Q: What does r2SCAN give for Y<sub>2</sub>Bi<sub>12</sub>ScIrO<sub>24</sub> [R-3, no. 148]?
A: The density is 8.25 g/cc, the signed distance to the hull of all other phases (positive above) is 57 meV/atom and the cohesive energy (E<sub>coh</sub>) is 4.57 eV atom⁻¹.

Task: estimate the r²SCAN+rVV10 result for cesium selenide (Cs<sub>2</sub>Se<sub>2</sub>) [Pbam, no. 55].
Answer: density 4.75 g/cc, signed distance to the hull of all other phases (positive above) -47 meV/atom and cohesive energy (E<sub>coh</sub>) 2.92 eV atom⁻¹

Q: What does r2SCAN give for ScHfRu<sub>2</sub> intermetallic [Fm-3m, no. 225]?
A: The density is 10.71 g/cc, the signed distance to the hull of all other phases (positive above) is -7 meV/atom, the cohesive energy (E<sub>coh</sub>) is 6.51 eV atom⁻¹ and the electronic density of states at the Fermi level N(E<sub>F</sub>) is 0.43 per eV per atom.

Q: What does r²SCAN+rVV10 give for CuGaSiTe<sub>2</sub>Se<sub>2</sub> [C2, no. 5]?
A: The density is 5.27 g/cc, the signed distance to the hull of all other phases (positive above) is 38 meV/atom and the cohesive energy (E<sub>coh</sub>) is 3.56 eV atom⁻¹.

Q: What does r2SCAN give for Ge<sub>3</sub>SiO [P3, no. 143]?
A: The density is 4.42 g/cc, the signed distance to the hull of all other phases (positive above) is 108 meV/atom and the cohesive energy (E<sub>coh</sub>) is 4.63 eV atom⁻¹.

Q: What does r²SCAN+rVV10 give for Rb3BaGd2Lu2O7N [Cm]?
A: The density is 7.33 g/cc, the signed distance to the hull of all other phases (positive above) is 87 meV/atom and the cohesive energy (E<sub>coh</sub>) is 5.71 eV atom⁻¹.

Q: What does r2SCAN give for calcium bismuth niobium oxide (Ca<sub>2</sub>BiNbO<sub>6</sub>) [R3, no. 146]?
A: The density is 5.67 g/cc, the signed distance to the hull of all other phases (positive above) is 42 meV/atom and the cohesive energy (E<sub>coh</sub>) is 5.70 eV atom⁻¹.

Q: What does r2SCAN give for Zr6Ni16Ge7 [Fm-3m]?
A: The density is 8.56 g/cc, the signed distance to the hull of all other phases (positive above) is -29 meV/atom, the cohesive energy (E<sub>coh</sub>) is 5.28 eV atom⁻¹ and the electronic density of states at the Fermi level N(E<sub>F</sub>) is 0.58 per eV per atom.

Task: estimate the r2SCAN result for scandium hafnium tantalum carbide (Sc<sub>4</sub>Hf<sub>8</sub>Ta<sub>4</sub>C<sub>15</sub>) [P2/m, no. 10].
Answer: density 10.75 g/cc, signed distance to the hull of all other phases (positive above) 13 meV/atom, cohesive energy (E<sub>coh</sub>) 7.81 eV atom⁻¹ and electronic density of states at the Fermi level N(E<sub>F</sub>) 0.19 per eV per atom

Q: What does r2SCAN give for Zr<sub>5</sub>Mo<sub>2</sub>Ge<sub>2</sub>C<sub>6</sub> [P6<sub>3</sub>/mmc, no. 194]?
A: The density is 7.01 g/cc, the signed distance to the hull of all other phases (positive above) is 49 meV/atom, the cohesive energy (E<sub>coh</sub>) is 6.87 eV atom⁻¹ and the electronic density of states at the Fermi level N(E<sub>F</sub>) is 0.36 per eV per atom.

Task: estimate the r2SCAN result for titanium tantalum carbide (Ti<sub>3</sub>TaC<sub>4</sub>) [C2/m, no. 12].
Answer: density 7.44 g/cc, signed distance to the hull of all other phases (positive above) 2 meV/atom, cohesive energy (E<sub>coh</sub>) 7.52 eV atom⁻¹ and electronic density of states at the Fermi level N(E<sub>F</sub>) 0.22 per eV per atom

Task: estimate the r2SCAN result for HfMnNi<sub>4</sub> intermetallic [F-43m, no. 216].
Answer: density 10.28 g/cc, signed distance to the hull of all other phases (positive above) 27 meV/atom, cohesive energy (E<sub>coh</sub>) 5.11 eV atom⁻¹ and electronic density of states at the Fermi level N(E<sub>F</sub>) 0.81 per eV per atom